At the r2SCAN level, sodium fluoride (NaF) (P63/mmc) shows a net magnetic moment μ of 0.00 μB per atom.
At the r2SCAN level, ThHfAsTe2 (Cmcm) shows a net magnetic moment μ of 0.00 μB per atom.
According to HSE06+D3, zinc titanium nitride (ZnTiN2) (P3m1) has a net magnetic moment μ of 0.00 μB per atom.
At the r²SCAN+D4 level, SbOCl (P4/nmm) shows a net magnetic moment μ of 0.00 μB per atom.
At the r²SCAN+rVV10 level, defect chalcopyrite ZnGa2S4 shows a net magnetic moment μ of 0.00 μB per atom.
At the r²SCAN+rVV10 level, ThAsS (P4/nmm) shows a net magnetic moment μ of 0.00 μB per atom.
At the PBE level, cesium scandium ruthenium telluride (CsSc4Ru2Te2) (P4/mmm) shows a net magnetic moment μ of 0.00 μB per atom.
At the r2SCAN level, maricite-type AgMgVO4 shows a net magnetic moment μ of 0.00 μB per atom.
At the r²SCAN+rVV10 level, lithium magnesium chloride (LiMgCl3) (R-3) shows a net magnetic moment μ of 0.00 μB per atom.
At the r2SCAN level, protactinium iridium boride (PaIr3B2) (P6/mmm) (remark: the magnetic order is undecided) shows a net magnetic moment μ of 0.15 μB per atom.
According to r2SCAN, zinc beryllium sulfide (ZnBeS2) (Pna21) has a net magnetic moment μ of 0.00 μB per atom.
According to PBE, intermetallic NbRh3 (P63/mmc) has a net magnetic moment μ of 0.00 μB per atom.
At the r2SCAN level, CsAsO2 (Pbcm) shows a net magnetic moment μ of 0.00 μB per atom.
According to r2SCAN, huntite-type GdAl3(BO3)4 (remark: the magnetic order is undecided) has a net magnetic moment μ of 0.35 μB per atom.
According to r2SCAN, intermetallic BaPaOs2 (Fm-3m) has a net magnetic moment μ of 0.00 μB per atom.
At the r2SCAN level, intermetallic CaLuPd2 (Fm-3m) shows a net magnetic moment μ of 0.00 μB per atom.